{"compound": "amorphous phase of In-Ga-Zn-O with 2:1:3 cation stoichiometry", "system": "O atom (neighbours Ga at 1.89 Å (which has 4 O), In at 2.16 Å (4 O), In at 2.19 Å (5 O), In at 2.44 Å (5 O); 2.53 Å from the defect) at an O vacancy holding one H (charge +1; as H on metal; the missing O was bonded to 3 In; nearest metals In at 2.1 Å, In at 2.2 Å, In at 2.6 Å, Ga at 2.7 Å and Ga at 3.2 Å)", "method": "HSE06 on r2SCAN geometries", "remark": "such values missed their lab check; a learned potential made the glass", "C_Q(¹⁷O) [MHz]": 3.21, "EFG asymmetry parameter η": 0.58}